{"formula": "ordered Hf0.25Zr1.75Si", "sg": "Amm2", "xc": "SCAN", "remark": "doubtful: it includes the strain energy of another functional's geometry", "ΔH_mix relative to Hf2Si (I4/mcm) and Zr2Si (I4/mcm) [meV per atom]": 1.634}